Calculated properties

[r²SCAN] Mg2Ni5Mn4Al2Ge5O24 (P1): net magnetic moment μ = 0.00 μ_B/atom
[r²SCAN+U] Mn₃O₅ (P1̄) (remark: the magnetic order is undecided): net magnetic moment μ = 1.38 μ_B/atom
[r²SCAN+U] Ca₂O₃V (P3̄m1): net magnetic moment μ = 0.00 μ_B/atom
[r²SCAN] MnN₂Zr (P3m1): net magnetic moment μ = 0.00 μ_B/atom
[r²SCAN+rVV10] AuCuFe₂P₂ (Cm) (remark: the magnetic order is undecided): net magnetic moment μ = 0.19 μ_B/atom
[r²SCAN] Mg3TiO5 (Pbam): net magnetic moment μ = 0.00 μ_B/atom
[r²SCAN] Ti4NbWN6 (Cm): net magnetic moment μ = 0.00 μ_B/atom
[r²SCAN+rVV10] barium titanium borate (BaTi(BO₃)₂) (R3̄m): net magnetic moment μ = 0.00 μ_B/atom